{"formula": "slab model of the monoclinic ZrO2 (100) surface (P21/c, free-standing, 6 cation layers)", "case": "ε_∥ = -1.5% (biaxial), no surface passivation", "xc": "one-shot HSE06 on r2SCAN+rVV10 orbitals and geometries", "remark": "this method missed its lab check; the k-mesh can miss a band edge", "ionisation energy (from the bulk band edge, mean of both faces) [eV]": 8.46}
{"formula": "amorphous InGaZnO_x (In/Ga/Zn molar ratio 1/3/2)", "case": "O atom (bonded to 2 In, 1 Ga and 1 Zn; 2.34 Å from the defect) at interstitial H (charge +1; as a hydroxyl; nearest metals Ga at 2.4 Å, Zn at 2.6 Å, In at 2.6 Å, Ga at 2.7 Å and Zn at 2.9 Å)", "xc": "DFT-r2SCAN", "remark": "such values missed their lab check; a learned potential made the glass; the sign means little, as η is near 1", "quadrupole coupling C_Q of ¹⁷O [MHz]": -3.29, "field-gradient asymmetry η": 0.96}
{"formula": "tetragonal (P42/nmc) phase of Hf0.5Zr0.5O2 doped with Sm on 6.25% of cation sites, with 1.56% of the O sites vacant for charge compensation", "case": "cell and ions relaxed to zero stress, single Hf15Zr15Sm2O63 SQS cell", "xc": "r2SCAN+rVV10", "remark": "the tetragonal cell is distorted, and is tetragonal only on average", "mean Bader charge of Sm [e]": 2.22, "mean Bader charge of Hf [e]": 2.73, "mean Bader charge of Zr [e]": 2.70, "mean Bader charge of O [e]": -1.36}
{"formula": "bare wurtzite ZnO(10-10)", "case": "ordered monolayer of the thiol C12H26S (R-SH → RS* + H*, R = dodecyl, H* on a surface anion), 2.98 molecules/nm², 1 per cell", "xc": "rev-vdW-DF2", "remark": "not checked against measurements", "reaction energy per molecule (from the uncoated surface and the gas, negative if favourable) [eV]": -2.82, "reaction energy per area (from the uncoated surface and the gas, negative if favourable) [eV/nm²]": -8.4}
{"formula": "OH on the Si(100)-(2×1):F surface, one F on every dimer atom", "case": "adsorbed as the whole molecule, 0.85 per square nanometre", "xc": "r2SCAN+rVV10", "remark": "at best metastable, as a reacted form is lower in r2SCAN+rVV10; a bond of the surface opens", "shortest bond from adsorbate O to surface Si [Å]": 1.63, "largest change in O-H bond length on adsorption [Å]": -0.011}
{"formula": "Σ3 (112)[1-10] symmetric tilt grain boundary of CsCl-structured RuAl with substitutional Co on Ru sites", "case": "number of solute atoms per unit GB area = 4.59 nm⁻²", "xc": "DFT-PBEsol", "remark": "the solute changed the boundary's structure", "magnetic moment of the Co solute [μB]": 1.05}
{"formula": "Si2H6/Ru(0001) with 1.9 acac nm⁻² preadsorbed", "case": "1.59 nm² cell, acac: acetylacetonate", "xc": "optB88-vdW//rev-vdW-DF2", "remark": "the same calculation in rev-vdW-DF2 missed its lab check on clean surfaces; an adsorbate has partly split; it may split as it lands", "adsorption energy (negative if bound) [eV]": -4.31}
{"formula": "Ruddlesden-Popper Ca3Hf2O7", "case": "(001) film at -2% biaxial strain, space group Cmc21, the ideal Ruddlesden-Popper cell's axes a ≤ b, single domain at 0 K and fixed strain", "xc": "r2SCAN+rVV10 with PBEsol's Born charges and ε∞", "remark": "not checked against measurements", "permittivity between fields of ±1 MV/cm (normal to the film)": 22.0, "polarization induced by 1 MV/cm (normal to the film) [μC/cm²]": 1.86, "energy density stored at 1 MV/cm (normal to the film) [J/cm³]": 0.93}